According to DFT (PBEsol), a neutral gallium vacancy defect (Vac$_\text{Ga}$) in ZnScGaO$_4$ (R3m) (28-atom simulation cell) has a calculated largest eigenvalue gap in the neighborhood of the Fermi level of 2.628 eV and a calculated electronic gap between occupied and empty levels of 0.000 eV.
According to DFT (PBE), the Mn$_2$NiAu(110) surface (P4/mmm) (film 4.2 angstroms in thickness) has an electronic DOS in a window of about ±0.2 eV centered on the Fermi energy of 0.562 states/eV per atom and a maximum site-projected spin moment of 3.929 μ_B.